First-principles data

crystal  space group  system  method  surface energy per unit area [J m⁻²]
CaAl2Ge2 (0001) surface  P-3m1, No. 164  terminated by half a plane of Ca, with Ge beneath  r2SCAN  1.01
CoPd3 (100) surface  P4/mmm, No. 123  terminated by half a plane of CoPd, with 2 Pd beneath  r2SCAN  1.81